First-principles data

SrLaMnN4 (P21/m) by r²SCAN + spin-orbit coupling -> hole-band spin splitting 0.00 meV, coefficient α of the SOC-induced valence-band spin splitting 0.00 eV Å, CB spin splitting 0.00 meV, spin-splitting strength α in the conduction band 0.00 eV Å